When Fe4Co2Al3Si3 in Imm2 is calculated with LDA (remark: doubtful: it includes the strain energy of another functional's geometry), the E_mix (ref. Co2AlSi and Fe2AlSi, both Fm-3m) is -42.19 meV/atom.